Computed values

Q: What does PBE give for a neutral O-site vacancy (V$_{O}$) (next to 2 Ti) in Sr$_2$TiNbO$_6$ (P4/mmm, No. 123) (30-atom cell, from the pure elements) (remark: doubtful: it includes the strain energy of another functional's geometry)?
A: The formation energy E$_f$ is 5.9 eV.

Q: What does r2SCAN give for a neutral O vacancy in Ba2PbTiO6 (Fm-3m) (30-atom cell, from the pure elements) (remark: doubtful: it includes the strain energy of another functional's geometry)?
A: The formation energy E$_f$ is 2.7 eV.

Task: estimate the PBEsol result for a Co(001) slab (Fm$\bar{3}$m, No. 225) (8.7 Å film).
Answer: WF 4.8 eV
As measured, Co (fcc, Fm-3m) has a work function of 5 eV.

Task: estimate the r2SCAN result for an YMnAs$_2$(100) slab (P4/nmm, No. 129) (7.7 Å film).
Answer: DOS near E$_F$ (about ±0.2 eV) 0.515 states/eV per atom, spin polarization near the Fermi level 20.07 % and highest spin magnetic moment among all atomic sites 3.239 μ_B

Q: What does PBEsol give for CoNi$_2$Sn$_2$S$_2$ (C2/m, No. 12)?
A: The formation energy from the elements is -0.4 eV per atom.

Task: estimate the PBE result for the (11-20) surface of KLuS2 (R-3m) (8.0 Å film).
Answer: E$_{vac}$ − E$_{CBM}$ 2.1 eV

Task: estimate the LDA result for Ga$_3$AsPN (P2$_1$, No. 4).
Answer: volume 17 Å³/atom

Task: estimate the PBEsol result for AlGa$_3$NAs$_3$ (Cm, No. 8) (remark: doubtful: it includes the strain energy of another functional's geometry).
Answer: alloy formation enthalpy from the I$\bar{4}$2m parent compounds Ga$_4$NAs$_3$ and Al$_4$NAs$_3$ -1.485 meV/atom

Q: What does PBE give for Zn4TeS3 (P-43m) (remark: doubtful)?
A: The ε(0) is 11.

Q: What does PET-OMat-S (machine-learned potential) give for V$_5$S$_4$ (I4/m, No. 87)?
A: The formation energy from the elements is -0.9 eV per atom.

Task: estimate the WC result for a rock-salt NaCl(110) slab (Fm$\bar{3}$m, No. 225) (11.9 Å film).
Answer: calculated E$_g$ (direct) 4.346 eV
Experimentally, bulk NaCl (Fm-3m) has a band gap of 8.97 eV.

Task: estimate the PBE result for Ga2Al2As3Sb (R3m).
Answer: Voigt–Reuss–Hill shear modulus 29.21 GPa, Young's modulus (Voigt–Reuss–Hill average) 74.94 GPa, single-crystal elastic constant C11 96.04 GPa, single-crystal elastic constant C12 46.24 GPa, single-crystal elastic constant C13 28.18 GPa and single-crystal elastic constant C33 120.7 GPa

Q: What does PBE give for a ScZnAlO$_4$(11$\bar{2}$0) slab (R3m, No. 160) (4.8 Å film)?
A: The calculated energy gap is 3.0 eV.

Task: estimate the PBEsol result for the (010) surface of monoclinic KO3Cl (P21/m) (16.8 Å film).
Answer: surface formation energy 0.2 J m⁻²

Q: What does r2SCAN give for a substitutional N impurity at the C site (N$_{C}$) in a sheet of YCI (12.5% N) (remark: doubtful)?
A: The WF is 4.4 eV.

Task: estimate the MACE-MPA-0 (machine-learned potential) result for CaSeO$_3$ (Pnma, No. 62).
Answer: volume 15 Å³/atom